Computed values

| Formula | Space group | Case | Theory | Remark | E_vac − E_CBM [eV] |
|---|---|---|---|---|---|
| Hf2SSe3 | - | Te substituting for Se (site 1 of 3) in a sheet, 1 in 18 | DFT-LDA | - | 5.29 |
| Ga3Al2P2Sb3 | Cm | (010) surface, 4.1 Å film | HSE06 hybrid DFT | - | 3.46 |
| SnHgSe2 | R3m, #160 | 2D sheet, 2 monolayers | rev-vdW-DF2 | doubtful | 4.53 |
| CdHfF6 | Fm-3m, #225 | (0 0 1) surface plane, 4.2-Å-thick slab | r2SCAN meta-GGA | - | 4.49 |
| AgZn2GaS4 | I-42m, #121 | (1 0 0) surface plane, 5.5-Å-thick slab | HISS | - | 3.99 |
| CoSb2O3Br2 | - | 2D sheet | vdW-DF2 | not the ground state | 4.91 |
| CuSnBiSe3 | P21/m | (010) surface, 8.1 Å film | HSE06 hybrid DFT | - | 4.27 |
| LiCN | Pnma, #62 | (0 1 0) surface plane, 9.1-Å-thick slab | HSE06 hybrid DFT | - | 1.32 |